Computed values

Compound & Space group & System & Theory & Result \\
\hline
CNTiZr & R3m & - & TPSS & density of states within about 0.2 eV of the Fermi energy 0.306 states/eV per atom; mean magnitude of the group velocity on the Fermi surface 6.597 10⁵ m/s \\
TiMo & Cmmm & +1.2% shear strain between [100] and [010] & DFT (PBEsol) & density of states within about 0.2 eV of the Fermi energy 1.138 states/eV per atom; mean magnitude of the group velocity on the Fermi surface 4.647 10⁵ m/s; strain energy per atom 0.331 meV/atom; τ 0.573 GPa \\